Computed values

At the PBE level, a sheet of InB$_{2}$N$_{3}$ shows an ionisation energy of 5.2 eV.
At the PBE+D3(BJ) level, a trigonal Ga$_{3}$PAsSb(11$\bar{2}$0) slab (P3m1, no. 156) (4.1 Å film) shows an ionisation energy of 5.0 eV.